Computed values

## Zr4SnGeC2 (space group P-6m2)
r2SCAN results
reflectivity at 450 nm: 49 %
reflectivity at 550 nm: 49 %
reflectivity at 633 nm: 50 %
reflectivity at 650 nm: 50 %

## KHf2S4 (space group P2/m)
r2SCAN+rVV10 results
reflectivity at 450 nm: 28 %
reflectivity at 550 nm: 17 %
reflectivity at 633 nm: 12 %
reflectivity at 650 nm: 11 %

## Sc-Fe-Ni-Al compound ScFeNiAl (space group F-43m)
r2SCAN results
reflectivity at 450 nm: 45 %
reflectivity at 550 nm: 46 %
reflectivity at 633 nm: 54 %
reflectivity at 650 nm: 54 %

## Ti-Bi compound Ti2Bi (space group I4/mmm)
r2SCAN results
reflectivity at 450 nm: 55 %
reflectivity at 550 nm: 55 %
reflectivity at 633 nm: 57 %
reflectivity at 650 nm: 57 %

## Ba-Rh-Pt-Ga compound Ba2RhPt3Ga4 (space group P-4m2)
r2SCAN results
reflectivity at 450 nm: 49 %
reflectivity at 550 nm: 56 %
reflectivity at 633 nm: 61 %
reflectivity at 650 nm: 62 %

## Co-Ni-Ir compound Co2NiIr (space group I-4m2)
r2SCAN results
reflectivity at 450 nm: 63 %
reflectivity at 550 nm: 63 %
reflectivity at 633 nm: 64 %
reflectivity at 650 nm: 65 %

## Sr-Ir-Ga compound Sr2Ir2Ga3 (space group C2/m)
r2SCAN results
reflectivity at 450 nm: 38 %
reflectivity at 550 nm: 45 %
reflectivity at 633 nm: 52 %
reflectivity at 650 nm: 53 %

## Sc4Pb2N (scandium lead nitride) (space group I4/mmm)
r2SCAN results
reflectivity at 450 nm: 38 %
reflectivity at 550 nm: 47 %
reflectivity at 633 nm: 52 %
reflectivity at 650 nm: 52 %

## Sr-Ni-Zn compound SrNi6Zn6 (space group Immm)
r2SCAN results
reflectivity at 450 nm: 50 %
reflectivity at 550 nm: 59 %
reflectivity at 633 nm: 64 %
reflectivity at 650 nm: 65 %

## Sc-Pd-Cu compound ScPdCu (space group I4mm)
r2SCAN results
reflectivity at 450 nm: 40 %
reflectivity at 550 nm: 36 %
reflectivity at 633 nm: 31 %
reflectivity at 650 nm: 31 %

## Ca2Pt7GaP3 (calcium platinum gallium phosphide) (space group I-4m2)
r2SCAN results
reflectivity at 450 nm: 48 %
reflectivity at 550 nm: 52 %
reflectivity at 633 nm: 58 %
reflectivity at 650 nm: 58 %

## NiPd4Al5 (space group P4/mmm)
r2SCAN results
reflectivity at 450 nm: 33 %
reflectivity at 550 nm: 33 %
reflectivity at 633 nm: 69 %
reflectivity at 650 nm: 73 %

## Zr3Be2B4 (zirconium beryllium boride) (space group C2/m)
r2SCAN results
reflectivity at 450 nm: 39 %
reflectivity at 550 nm: 39 %
reflectivity at 633 nm: 38 %
reflectivity at 650 nm: 39 %

## Y-Sc-Zn compound Y2ScZn2 (space group Immm)
r2SCAN results
reflectivity at 450 nm: 44 %
reflectivity at 550 nm: 47 %
reflectivity at 633 nm: 52 %
reflectivity at 650 nm: 52 %

## Ca2AuSb (space group Amm2)
r2SCAN+rVV10 results
reflectivity at 450 nm: 41 %
reflectivity at 550 nm: 45 %
reflectivity at 633 nm: 40 %
reflectivity at 650 nm: 41 %

## CaY2SnC (space group P4/mmm)
r2SCAN results
reflectivity at 450 nm: 41 %
reflectivity at 550 nm: 40 %
reflectivity at 633 nm: 42 %
reflectivity at 650 nm: 42 %

## Ag-Au-Ga compound Ag2Au2Ga (space group Cmcm)
r2SCAN results
reflectivity at 450 nm: 65 %
reflectivity at 550 nm: 75 %
reflectivity at 633 nm: 79 %
reflectivity at 650 nm: 80 %

## Pt-Cu-Au-Zn compound PtCuAuZn (space group Pmmm)
r2SCAN results
reflectivity at 450 nm: 56 %
reflectivity at 550 nm: 61 %
reflectivity at 633 nm: 63 %
reflectivity at 650 nm: 64 %

## Y-Mg compound YMg4 (space group I4/m)
r2SCAN results
reflectivity at 450 nm: 63 %
reflectivity at 550 nm: 65 %
reflectivity at 633 nm: 62 %
reflectivity at 650 nm: 62 %

## Sc-Rh-Au-Zn compound ScRhAuZn (space group I-4m2)
r2SCAN results
reflectivity at 450 nm: 49 %
reflectivity at 550 nm: 51 %
reflectivity at 633 nm: 50 %
reflectivity at 650 nm: 51 %

## Sr-Rh-Pt compound Sr6Rh2Pt (space group P-31m)
r2SCAN results
reflectivity at 450 nm: 40 %
reflectivity at 550 nm: 44 %
reflectivity at 633 nm: 51 %
reflectivity at 650 nm: 52 %

## La-Ag-Zn compound LaAg7Zn5 (space group Imm2)
r2SCAN results
reflectivity at 450 nm: 64 %
reflectivity at 550 nm: 72 %
reflectivity at 633 nm: 76 %
reflectivity at 650 nm: 76 %

## La2Pd5Si (lanthanum palladium silicide) (space group I4mm)
r2SCAN results
reflectivity at 450 nm: 41 %
reflectivity at 550 nm: 45 %
reflectivity at 633 nm: 54 %
reflectivity at 650 nm: 55 %

## La2MgPt2Al3 (space group Cm)
r2SCAN results
reflectivity at 450 nm: 52 %
reflectivity at 550 nm: 56 %
reflectivity at 633 nm: 57 %
reflectivity at 650 nm: 57 %

## UCo2Ge2 (space group I4/mmm)
r2SCAN results
reflectivity at 450 nm: 44 %
reflectivity at 550 nm: 45 %
reflectivity at 633 nm: 48 %
reflectivity at 650 nm: 48 %

## Fe-Ga-Al compound FeGaAl (space group Pmmm)
r2SCAN results
reflectivity at 450 nm: 39 %
reflectivity at 550 nm: 47 %
reflectivity at 633 nm: 50 %
reflectivity at 650 nm: 50 %

## Y-Al-Sn compound Y2Al3Sn (space group Pmm2)
r2SCAN results
reflectivity at 450 nm: 49 %
reflectivity at 550 nm: 54 %
reflectivity at 633 nm: 59 %
reflectivity at 650 nm: 59 %

## BiZnF6 (bismuth zinc fluoride) (space group R-3)
r2SCAN results
reflectivity at 450 nm: 3 %
reflectivity at 550 nm: 28 %
reflectivity at 633 nm: 15 %
reflectivity at 650 nm: 13 %

## Li5Pd6Ge (lithium palladium germanide) (space group Cmmm)
r2SCAN results
reflectivity at 450 nm: 57 %
reflectivity at 550 nm: 62 %
reflectivity at 633 nm: 64 %
reflectivity at 650 nm: 66 %

## La-In-Sn compound La3In2Sn (space group P-3m1)
r2SCAN results
reflectivity at 450 nm: 56 %
reflectivity at 550 nm: 57 %
reflectivity at 633 nm: 62 %
reflectivity at 650 nm: 63 %

## Ca-Cu-Al compound CaCu2Al2 (space group I4/mmm)
r2SCAN results
reflectivity at 450 nm: 57 %
reflectivity at 550 nm: 69 %
reflectivity at 633 nm: 68 %
reflectivity at 650 nm: 66 %

## Sc-Ni-Rh-Cu compound Sc4Ni2RhCu (space group R-3m)
r2SCAN results
reflectivity at 450 nm: 33 %
reflectivity at 550 nm: 39 %
reflectivity at 633 nm: 49 %
reflectivity at 650 nm: 52 %